Computed values

monoclinic zirconia, Zr-site La paired with O-site N, charge +3, spin 1/2, on the O site with 3 Zr at a mean 2.09 Å, about C1 symmetry, nucleus: Zr with 7 O at 2.02 to 2.30 Å and 1 N at 2.58 Å, 2.58 Å from the atom with the most spin
functional: DD-PBE0 on HSE06 geometries
remark: the sign means little, as η is near 1
e²qQ/h (⁹¹Zr): -36.8 MHz

amorphous InGaZnO4 surface with 6.9 OH groups per square nanometer, reaction O-H* + SnMe(NMe2)3 → O-SnMe(NMe2)2* + HNMe2 (first ligand exchange), cell area 1.16 nm²
functional: r²SCAN+rVV10
remark: one patch of a glass that a learned potential made
ZPE correction to E_ads (before reaction): 0.03 eV
ΔZPE (separated reactants → separated products): 0.01 eV